Simulation summary

single Ru adatom on Ru(0001) at an N coverage of 0.25 ML | transition-state theory on r2SCAN+rVV10 (remark: not checked against measurements; functionals disagree on its spin; the slab's magnetism may be an artefact; the added element's arrangement is assumed; the prefactor is assumed, and may be tenfold off) | site-to-site jump frequency per path along the easiest direction at 25 °C 2.9e+08 s⁻¹ | site-to-site jump frequency per path along the easiest direction at 100 °C 2.7e+09 s⁻¹ | site-to-site jump frequency per path along the easiest direction at 250 °C 3.7e+10 s⁻¹ | site-to-site jump frequency per path along the easiest direction at 400 °C 1.7e+11 s⁻¹